Simulation summary

formula	system	method	remark	thermodynamic charge-state transition energy (0/-1) measured from the valence band top of 4H-SiC [eV]	0/-1 defect level measured down from the conduction-band bottom of 4H-SiC [eV]	(0/-1) charge transition level above the VBM of amorphous SiO$_2$ [eV]	thermodynamic transition level (0/-1), energy below the conduction band minimum of amorphous SiO$_2$ [eV]	thermodynamic charge-state transition energy (0/-2) measured from the valence band top of 4H-SiC [eV]	0/-2 defect level measured down from the conduction-band bottom of 4H-SiC [eV]
substitutional silicon on the carbon site in the vicinity of the polar-face 4H-SiC/SiO$_2$ interface	depth 3.0 Å in 4H-SiC from interface 2, C-face (000$\bar{1}$) 4H-SiC/SiO$_2$, 4-fold Si-coordinated site	HSE06	one site in one model; one charge is only metastable; this method missed its lab check	3.58	-0.45	5.98	1.50	3.30	-0.16